Within SevenNet-0 (machine-learned potential), trigonal Ga3 In1 P1 Sb3 (space group P3m1) is found to have a second-order elastic constant C44 of 14.73 GPa, a VRH Poisson's ratio of 0.329, an empirical Vickers hardness estimate of 2.325 GPa, a polycrystalline longitudinal elastic wave velocity vl of 3.436 km s⁻¹, a transverse sound velocity vt of the polycrystalline aggregate of 1.733 km s⁻¹ and a Debye temperature from elastic constants of 187.9 K.

Within PET-OMat-S (machine-learned potential), rhombohedral Ag1 Ni1 Rh5 (space group R3m) is found to have a second-order elastic constant C44 of 75.03 GPa, a VRH Poisson's ratio of 0.290, a polycrystalline longitudinal elastic wave velocity vl of 5.380 km s⁻¹, a transverse sound velocity vt of the polycrystalline aggregate of 2.925 km s⁻¹ and a Debye temperature from elastic constants of 401.9 K.

tetragonal Al2 Hg1 Te4 (space group P-42m) was studied in PET-OMAD-S (machine-learned potential), where its second-order elastic constant C44 equals 16.95 GPa, its VRH Poisson's ratio equals 0.298, its polycrystalline longitudinal elastic wave velocity vl equals 2.986 km s⁻¹, its transverse sound velocity vt of the polycrystalline aggregate equals 1.600 km s⁻¹ and its Debye temperature from elastic constants equals 168.2 K.

Ni4In3Sn3 (space group P3m1) was studied in PET-OMat-S (machine-learned potential), where its second-order elastic constant C44 equals 48.17 GPa, its VRH Poisson's ratio equals 0.354, its polycrystalline longitudinal elastic wave velocity vl equals 3.912 km s⁻¹, its transverse sound velocity vt of the polycrystalline aggregate equals 1.860 km s⁻¹ and its Debye temperature from elastic constants equals 232.8 K.

Ga7As4Sb3 (space group R3) (on the lattice of In7As4Sb3) was studied in r2SCAN, where its second-order elastic constant C44 equals 25.80 GPa, its VRH Poisson's ratio equals 0.004, its polycrystalline longitudinal elastic wave velocity vl equals 3.540 km s⁻¹, its transverse sound velocity vt of the polycrystalline aggregate equals 2.498 km s⁻¹ and its Debye temperature from elastic constants equals 256.1 K.

Within MACE-MPA-0 (machine-learned potential), hexagonal In1 Nb1 Pt1 (space group P-62m) is found to have a second-order elastic constant C44 of 55.59 GPa, a VRH Poisson's ratio of 0.372, a polycrystalline longitudinal elastic wave velocity vl of 4.067 km s⁻¹, a transverse sound velocity vt of the polycrystalline aggregate of 1.837 km s⁻¹ and a Debye temperature from elastic constants of 236.3 K.

Within PET-OMat-S (machine-learned potential), trigonal C4 Hf2 Si1 Ti1 (space group P3m1) (P3m1 order with 30% unlike pairs) is found to have a second-order elastic constant C44 of 42.21 GPa, a highest zone-center phonon frequency of the computed cell of 806.7 cm-1, an energy relative to the P3m1 ordering with 20% unlike pairs of -18.40 meV atom⁻¹, a VRH Poisson's ratio of 0.359, a polycrystalline longitudinal elastic wave velocity vl of 5.623 km s⁻¹ and a transverse sound velocity vt of the polycrystalline aggregate of 2.637 km s⁻¹.

HgBeS2 (space group R3m) was studied in PET-OMAD-S (machine-learned potential), where its second-order elastic constant C44 equals 34.10 GPa, its VRH Poisson's ratio equals 0.310, its polycrystalline longitudinal elastic wave velocity vl equals 4.296 km s⁻¹, its transverse sound velocity vt of the polycrystalline aggregate equals 2.254 km s⁻¹ and its Debye temperature from elastic constants equals 280.6 K.

rhombohedral Cd3 Se3 Te2 Zn2 (space group R3m) was studied in SevenNet-0 (machine-learned potential), where its second-order elastic constant C44 equals 11.16 GPa, its VRH Poisson's ratio equals 0.358, its polycrystalline longitudinal elastic wave velocity vl equals 3.326 km s⁻¹, its transverse sound velocity vt of the polycrystalline aggregate equals 1.564 km s⁻¹ and its Debye temperature from elastic constants equals 169.3 K.

tetragonal Ag1 Co3 Cu3 (space group I4mm) was studied in EAM (force field), where its second-order elastic constant C44 equals 61.90 GPa, its VRH Poisson's ratio equals 0.357, its polycrystalline longitudinal elastic wave velocity vl equals 4.502 km s⁻¹, its transverse sound velocity vt of the polycrystalline aggregate equals 2.120 km s⁻¹ and its Debye temperature from elastic constants equals 305.9 K.

Within MACE-MPA-0 (machine-learned potential), rhombohedral Er1 Na1 Te2 (space group R-3m) is found to have a second-order elastic constant C44 of 15.58 GPa, a VRH Poisson's ratio of 0.226, a polycrystalline longitudinal elastic wave velocity vl of 3.048 km s⁻¹, a transverse sound velocity vt of the polycrystalline aggregate of 1.814 km s⁻¹ and a Debye temperature from elastic constants of 188.8 K.

Within MACE-MPA-0 (machine-learned potential), trigonal Cu1 Ni2 Pd1 Sn4 (space group P-3m1) is found to have a second-order elastic constant C44 of 50.93 GPa, a VRH Poisson's ratio of 0.327, a polycrystalline longitudinal elastic wave velocity vl of 4.029 km s⁻¹, a transverse sound velocity vt of the polycrystalline aggregate of 2.041 km s⁻¹ and a Debye temperature from elastic constants of 256.2 K.

Within PET-OMat-S (machine-learned potential), tetragonal Co2 Ga1 Ir2 Ti2 Zn1 (space group P-4m2) is found to have a second-order elastic constant C44 of 105.3 GPa, a VRH Poisson's ratio of 0.361, a polycrystalline longitudinal elastic wave velocity vl of 4.970 km s⁻¹, a transverse sound velocity vt of the polycrystalline aggregate of 2.318 km s⁻¹ and a Debye temperature from elastic constants of 326.0 K.

tetragonal Pd2 Ru1 V1 (space group P4/mmm) (on the lattice of VRuCo2) was studied in PET-OMat-S (machine-learned potential), where its second-order elastic constant C44 equals 302.8 GPa, its VRH Poisson's ratio equals 0.321, its polycrystalline longitudinal elastic wave velocity vl equals 7.903 km s⁻¹, its transverse sound velocity vt of the polycrystalline aggregate equals 4.060 km s⁻¹ and its Debye temperature from elastic constants equals 594.5 K.

Within PET-MAD-S 1.6+D3(BJ) (machine-learned potential), tetragonal Hg2 Mg1 Te4 Zn1 (space group P-4m2) is found to have a second-order elastic constant C44 of 21.46 GPa, a VRH Poisson's ratio of 0.344, a polycrystalline longitudinal elastic wave velocity vl of 3.130 km s⁻¹, a transverse sound velocity vt of the polycrystalline aggregate of 1.526 km s⁻¹ and a Debye temperature from elastic constants of 159.8 K.

Within r2SCAN, cubic Ir1 Li1 Sn1 Ti1 (space group F-43m) (on the lattice of LiHfIrSn) is found to have a second-order elastic constant C44 of 73.98 GPa, a VRH Poisson's ratio of 0.279, a polycrystalline longitudinal elastic wave velocity vl of 4.519 km s⁻¹, a transverse sound velocity vt of the polycrystalline aggregate of 2.504 km s⁻¹ and a Debye temperature from elastic constants of 325.6 K.

Within PET-OMAD-S (machine-learned potential), rhombohedral As1 K1 Li1 Tl1 (space group R3m) (on the lattice of KLiTlSb) is found to have a second-order elastic constant C44 of 5.79 GPa, a VRH Poisson's ratio of 0.226, a polycrystalline longitudinal elastic wave velocity vl of 2.182 km s⁻¹, a transverse sound velocity vt of the polycrystalline aggregate of 1.298 km s⁻¹ and a Debye temperature from elastic constants of 135.9 K.

Within MACE-MPA-0 (machine-learned potential), hexagonal Au2 Ta1 (space group P6/mmm) is found to have a second-order elastic constant C44 of 28.63 GPa, a VRH Poisson's ratio of 0.384, a polycrystalline longitudinal elastic wave velocity vl of 4.024 km s⁻¹, a transverse sound velocity vt of the polycrystalline aggregate of 1.748 km s⁻¹ and a Debye temperature from elastic constants of 227.4 K.

Within r2SCAN, tetragonal Al1 Co2 Cu1 (space group P4/mmm) (remark: doubtful) is found to have a second-order elastic constant C44 of 140.3 GPa, a VRH Poisson's ratio of 0.365, a polycrystalline longitudinal elastic wave velocity vl of 5.593 km s⁻¹, a transverse sound velocity vt of the polycrystalline aggregate of 2.578 km s⁻¹ and a Debye temperature from elastic constants of 384.0 K.

La2NiSi3 (space group P-62m) was studied in PET-OMat-S (machine-learned potential), where its second-order elastic constant C44 equals 33.00 GPa, its VRH Poisson's ratio equals 0.339, its polycrystalline longitudinal elastic wave velocity vl equals 4.539 km s⁻¹, its transverse sound velocity vt of the polycrystalline aggregate equals 2.239 km s⁻¹ and its Debye temperature from elastic constants equals 272.7 K.

tetragonal Ge1 Mn1 Sc1 (space group P4/nmm) was studied in PBEsol, where its second-order elastic constant C44 equals 63.73 GPa, its VRH Poisson's ratio equals 0.265, its polycrystalline longitudinal elastic wave velocity vl equals 5.871 km s⁻¹, its transverse sound velocity vt of the polycrystalline aggregate equals 3.320 km s⁻¹ and its Debye temperature from elastic constants equals 435.8 K.

Within SevenNet-l3i5 (machine-learned potential), tetragonal Al1 Co1 Fe1 (space group I4mm) (remark: doubtful: it relaxed to a cell whose proportions differ from the given one's by over 8%) is found to have a second-order elastic constant C44 of 97.83 GPa and a VRH Poisson's ratio of 0.390.

rhombohedral Ga1 Mn4 V3 (space group R-3m) was studied in MACE-MPA-0 (machine-learned potential), where its second-order elastic constant C44 equals 121.8 GPa, its VRH Poisson's ratio equals 0.284, its polycrystalline longitudinal elastic wave velocity vl equals 7.031 km s⁻¹, its transverse sound velocity vt of the polycrystalline aggregate equals 3.864 km s⁻¹ and its Debye temperature from elastic constants equals 557.5 K.

Within r2SCAN, cubic Ru2 V1 Zn1 (space group Fm-3m) is found to have a second-order elastic constant C44 of 124.8 GPa, a VRH Poisson's ratio of 0.328, a polycrystalline longitudinal elastic wave velocity vl of 6.158 km s⁻¹, a transverse sound velocity vt of the polycrystalline aggregate of 3.117 km s⁻¹ and a Debye temperature from elastic constants of 439.7 K.